polar orthorhombic (Pca21) HfO2 with La on 6.25% of the cation sites and Ta on 6.25% of the cation sites, (001) film at +2% biaxial strain, one quasi-random Hf28La2Ta2O64 cell, uniform polarization reversal through the tetragonal structure / GGA-PBEsol (remark: not checked against measurements; the tetragonal structure is no minimum here, so the path may pass by others) / energy difference between the reversed and initial states at fixed dopant positions: -5.9 meV per formula unit / c-axis spontaneous polarization, half the polarization change on switching: 44.0 μC cm⁻²
polar orthorhombic (Pca21) ZrO2 with Sr on 6.25% of the cation sites and Ta on 12.5% of the cation sites, stress-free, one quasi-random Zr26Ta4Sr2O64 cell, uniform polarization reversal through the tetragonal structure / LDA (remark: not checked against measurements; the tetragonal structure is distorted) / energy difference between the reversed and initial states at fixed dopant positions: -11.6 meV per formula unit / c-axis spontaneous polarization, half the polarization change on switching: 53.2 μC cm⁻²
In-substituted polar orthorhombic HfO₂ with In on 6.25% of cation sites and 1.56% of the O sites vacant to compensate it, (001) film, 0% biaxial strain, Hf₃₀In₂O₆₃ SQS cell, homogeneous polarization switching via the tetragonal phase / r²SCAN (remark: not checked against measurements) / energy difference between the reversed and initial states at fixed dopant positions: -1.2 meV per formula unit / c-axis spontaneous polarization, half the polarization change on switching: 48.5 μC cm⁻²
polar o-HfO₂ co-doped on the cation sublattice with Y (12.5%) and W (6.25%), zero pressure, single Hf₂₆Y₄W₂O₆₄ SQS realization, uniform (no nucleation or domain walls) switching through the tetragonal phase / GGA-PBEsol (remark: not checked against measurements) / energy difference between the reversed and initial states at fixed dopant positions: -0.6 meV per formula unit / c-axis spontaneous polarization, half the polarization change on switching: 49.9 μC cm⁻²
polar o-Hf₀.₅Zr₀.₅O₂ co-doped on the cation sublattice with Si (3.12%) and Ce (3.12%), at zero stress, one Hf₁₅Zr₁₅SiCeO₆₄ SQS realization, spatially uniform switching, roles of polar and spacer layers exchanged / LDA (remark: not checked against measurements) / energy difference between the reversed and initial states at fixed dopant positions: 5.7 meV per formula unit / c-axis spontaneous polarization, half the polarization change on switching: 51.8 μC cm⁻²
Lu-substituted polar orthorhombic ZrO₂ with Lu on 6.25% of cation sites and 1.56% of the O sites vacant to compensate it, uniform switching with polar-spacer interchange, (001) film, ε_biax = +2%, one quasirandom Zr₃₀Lu₂O₆₃ cell / r2SCAN+rVV10 (remark: not checked against measurements) / energy difference between the reversed and initial states at fixed dopant positions: 7.3 meV per formula unit / c-axis spontaneous polarization, half the polarization change on switching: 41.4 μC cm⁻²
polar o-HfO₂ co-doped on the cation sublattice with Ba (6.25%) and W (6.25%), at zero stress, one Hf₂₈Ba₂W₂O₆₄ SQS realization, spatially uniform switching, roles of polar and spacer layers exchanged / LDA (remark: not checked against measurements) / energy difference between the reversed and initial states at fixed dopant positions: -8.6 meV per formula unit / c-axis spontaneous polarization, half the polarization change on switching: 54.7 μC cm⁻²
Mg-substituted polar orthorhombic HfO₂ with Mg on 6.25% of cation sites and 3.12% of the O sites vacant to compensate it, uniform switching with polar-spacer interchange, (111) film, ε_biax = +2%, one quasirandom Hf₃₀Mg₂O₆₂ cell / r2SCAN+rVV10 (remark: not checked against measurements) / energy difference between the reversed and initial states at fixed dopant positions: 27.6 meV per formula unit / c-axis spontaneous polarization, half the polarization change on switching: 42.1 μC cm⁻² / Ps (⊥ film plane): 23.9 μC cm⁻²
polar orthorhombic (Pca21) HfO₂ with Ti on 6.25% of the cation sites, uniform switching with polar-spacer interchange, (001) film, ε_biax = +2%, one quasirandom Hf₃₀Ti₂O₆₄ cell / LDA (remark: not checked against measurements) / energy difference between the reversed and initial states at fixed dopant positions: 0.0 meV per formula unit / c-axis spontaneous polarization, half the polarization change on switching: 49.2 μC cm⁻²
polar o-Hf₀.₅Zr₀.₅O₂ co-doped on the cation sublattice with Zn (3.12%) and W (3.12%), at zero stress, one Hf₁₅Zr₁₅ZnWO₆₄ SQS realization, spatially uniform switching, roles of polar and spacer layers exchanged / GGA-PBEsol (remark: not checked against measurements) / energy difference between the reversed and initial states at fixed dopant positions: -0.5 meV per formula unit / c-axis spontaneous polarization, half the polarization change on switching: 53.3 μC cm⁻²
polar o-HfO₂ co-doped on the cation sublattice with Y (6.25%) and Ta (6.25%), uniform switching with polar-spacer interchange, (001) film, ε_biax = +2%, one quasirandom Hf₂₈Y₂Ta₂O₆₄ cell / r2SCAN+rVV10 (remark: not checked against measurements) / energy difference between the reversed and initial states at fixed dopant positions: -2.1 meV per formula unit / c-axis spontaneous polarization, half the polarization change on switching: 45.5 μC cm⁻²
polar o-HfO₂ co-doped on the cation sublattice with La (3.12%) and P (3.12%), at zero stress, one Hf₃₀LaPO₆₄ SQS realization, spatially uniform switching, roles of polar and spacer layers exchanged / r²SCAN (remark: not checked against measurements) / energy difference between the reversed and initial states at fixed dopant positions: 8.1 meV per formula unit / c-axis spontaneous polarization, half the polarization change on switching: 44.6 μC cm⁻²
polar orthorhombic (Pca21) HfO₂ with Sn on 6.25% of the cation sites, (001) film, +2% biaxial strain, Hf₃₀Sn₂O₆₄ SQS cell, homogeneous polarization switching via the tetragonal phase / r2SCAN+rVV10 (remark: not checked against measurements; the tetragonal structure is no minimum here, so the path may pass by others) / energy difference between the reversed and initial states at fixed dopant positions: 1.3 meV per formula unit / c-axis spontaneous polarization, half the polarization change on switching: 43.5 μC cm⁻²
Nd-substituted polar orthorhombic ZrO₂ with Nd on 6.25% of cation sites and 1.56% of the O sites vacant to compensate it, (111) film, +2% biaxial strain, Zr₃₀Nd₂O₆₃ SQS cell, homogeneous polarization switching via the tetragonal phase / r²SCAN (remark: not checked against measurements; the tetragonal structure is distorted) / energy difference between the reversed and initial states at fixed dopant positions: 22.8 meV per formula unit / c-axis spontaneous polarization, half the polarization change on switching: 37.9 μC cm⁻²
polar o-HfO₂ co-doped on the cation sublattice with Mg (3.12%) and Nb (6.25%), at zero stress, one Hf₂₉Nb₂MgO₆₄ SQS realization, spatially uniform switching, roles of polar and spacer layers exchanged / LDA (remark: not checked against measurements) / energy difference between the reversed and initial states at fixed dopant positions: -1.4 meV per formula unit / c-axis spontaneous polarization, half the polarization change on switching: 57.0 μC cm⁻²
Pca2₁ HfO₂ with 3.12% La on cation sites and 1.56% H on anion sites, at zero stress, one Hf₃₁LaO₆₃H SQS realization, spatially uniform switching, roles of polar and spacer layers exchanged / LDA (remark: not checked against measurements) / energy difference between the reversed and initial states at fixed dopant positions: 15.8 meV per formula unit / c-axis spontaneous polarization, half the polarization change on switching: 54.9 μC cm⁻²
Ca and Si co-doped wurtzite AlN (16.7% and 16.7% of cation sites, respectively), (0001)-oriented film at -3% epitaxial strain, biaxial, one Al₃₂Ca₈Si₈N₄₈ special quasirandom structure, uniform switching through the hexagonal layered (h-BN-type) phase / r²SCAN (remark: not checked against measurements) / energy difference between the reversed and initial states at fixed dopant positions: -10.8 meV per formula unit / c-axis spontaneous polarization, half the polarization change on switching: 140.8 μC cm⁻²